Calculated properties

According to AM05, Ni-site Cu (Cu(Ni)) in Ru₃IrNiAl₅ (space group P4mm) (site fraction 1/4) has a density of states within about 0.4 eV of the Fermi energy of 0.482 states/eV per atom.

At the PET-OMat-S+D3(BJ) (machine-learned potential) level, Al incorporated on the Si sublattice in trigonal Ba$_3$Ga$_3$Si$_2$NbO$_{14}$ (space group P321) (1 out of 4) shows a ΔE$_{sub}$ of 1.91 eV.